Calculated properties

We ran BEEF-vdW on Cs₂IrBr₅ (P4/mmm, No. 123) and found that its theoretical band gap is 0.00 eV.
When a (110) film of La3AuZn2 (about 8 Å thick, with Hg for the outermost Au) is calculated with mBEEF, the electron work function is 3.30 eV.
We ran r2SCAN+SOC on a 2D sheet of Hf₂STe₃ (C2/m, No. 12) (thickness 1 layer) (remark: doubtful) and found that its electron work function is 4.73 eV.
When a neutral Ba-site vacancy (VBa) in BaMg₂AuZn (I4mm, No. 107) (25-atom cell, chemical potentials of the pure elements) is calculated with vdW-DF-cx (remark: doubtful: it includes the strain energy of another functional's geometry), the ΔEf is 2.98 eV.